First-principles data

Q: What does PET-OMat-S (machine-learned potential) give for orthorhombic SrGaSi (space group Pmna) (superlattice, 2/2 stacking)?
A: The shear modulus (Hill average) is 29.33 GPa, the Young's modulus (Hill average) is 72.99 GPa, the Poisson's ratio (Hill average) is 0.244, the longitudinal speed of sound in a polycrystal is 4.515 km/s, the transverse speed of sound in a polycrystal is 2.627 km/s and the elastic Debye temperature is 300.2 K.

Q: What does MACE-MPA-0+D3(BJ) (machine-learned potential) give for a sheet of WS2 (two layers, parallel, S over S)?
A: The binding energy of the two layers is 0.336 J/m².